First-principles data

When a bilayer of α-In2Se3 (fourfold side down) on α-In2Se3 (fourfold side up) in AcBbA AbBcA stacking (under -4% biaxial strain, stacking listed bottom to top, anions in uppercase) is calculated with LDA (remark: not checked against measurements; a layer's own planes slip at some shifts, so it may keep its form only by symmetry), the energy relative to AcBbA BcCaB stacking is 68.06 meV per unit cell and the interlayer spacing between the facing atomic planes is 3.708 Å.

When a bilayer of α-In2Se3-type Ga2S3 (fourfold side down) on α-In2Se3-type Ga2S3 (fourfold side up) midway between AcBbA BcCaB and AcBbA CaAbC stacking (sites labeled bottom to top, uppercase for anions and lowercase for cations) is calculated with HSE06-D3(BJ) on r²SCAN+rVV10 geometries (remark: not checked against measurements; sensitive to the layer spacing, which this method didn't relax), the energy relative to AcBbA BcCaB stacking is 20.15 meV per unit cell.